Computed values

monoclinic HfO2(001)/amorphous SiO2 stack, O vacancy (charge 0; 2.5 Å into the monoclinic HfO2 from the interface; nearest its centre are Hf at 2.0 Å, Hf at 2.2 Å and Hf at 2.2 Å) in a stack
functional: PBEsol on HSE06 geometries
remark: atoms' shifts narrowly missed their lab check; one small model of the interface
initial-state ΔBE(O 1s) due to the defect (single atom, higher ΔBE of 2 site types 3.7 Å from defect center): 0.06 eV
O 1s ΔBE due to the defect (initial state, single atom, r = 3.8 Å from the defect centre): -0.01 eV